Computed values

## one Ca atom on free-standing monolayer 1H-WS2 with a vacancy of one W and all its six S neighbours
RPBE on r2SCAN+rVV10 geometries results
remark: the same calculation in r2SCAN+rVV10 missed its lab check; the empty opening is metastable
adsorption energy at the most stable site, relative to the isolated atom (positive = bound): 4.78 eV
E_TS − E_free atom for penetration through the sheet: -4.06 eV
relative energy of the deepest site (zero: adatom on pristine sheet): -4.53 eV
saddle-point energy for permeation through the sheet, relative to an adatom on the pristine sheet: -3.81 eV

## reaction Al(C2H5)3Cl* + ZrCl3* → Al(C2H5)2Cl* + Zr(C2H5)Cl3* on Al-terminated D023-ZrAl3(110)
r2SCAN+rVV10//rev-vdW-DF2 results
remark: the same calculation in rev-vdW-DF2 missed its lab check; the saddle is only one stage's, and another may be higher; DFT didn't follow the whole path
E_a relative to separately adsorbed reactants: 0.30 eV